Simulation summary

formula, symmetry, case, method, remark, isotropic hf interaction constant a of ⁶⁹Ga [MHz], ⁶⁹Ga anisotropic hyperfine parameter b (A∥ = a + 2b) [MHz]
wurtzite GaN, No. 186, "Ca_Ga-V_N complex, charge +1, spin 1/2, about Cs symmetry, nucleus: Ga with 4 N at 1.93 to 2.03 Å, 6.27 Å from the atom with the most spin", HSE06, "rough, as it's sensitive to the k-mesh; the isotropic part lacks core polarization", 12.6, 0.99